| Formula | Symmetry | Theory | Energy of formation [eV per atom] |
|---|---|---|---|
| strontium manganese antimonide (SrMnSb2) | Pnma | r²SCAN | -0.77 |
| palladium boride (Pd2B) | Pnma | r²SCAN | -0.15 |
| cesium iron telluride (CsFeTe2) | C2/m | r²SCAN+rVV10 | -0.67 |
| cesium niobium technetium sulfide (Cs2Nb3Tc3S6) | Pm | r²SCAN | -1.09 |
| rubidium palladium arsenide (RbPd3As2) | C2/m | r²SCAN | -0.46 |
| strontium technetium rhodium silicide (SrTcRhSi2) | P4/nmm | r²SCAN | -0.70 |
| SrEu2BN3 | P4/mmm | r²SCAN | -1.18 |
| Li2TcO3 | C2/m | r²SCAN | -2.02 |
| lithium indium germanide (Li3InGe2) | I4_1/amd | r²SCAN | -0.27 |
| SrFe(SO4)2 | C2/m | r²SCAN+U | -2.06 |
| ScBeCF | P-3m1 | r²SCAN | -1.80 |
| Co2(PO4)F | C2/c | r²SCAN+U+rVV10 | -2.04 |
| HgZnSiTe4 | I-4 | r²SCAN | -0.26 |
| LiMo3N2S4 | Cm | r²SCAN+rVV10 | -0.83 |
| gold iodide (AuI2) | C2/c | r²SCAN | -0.07 |
| KHgBi intermetallic | I4_1md | LDA | -0.26 |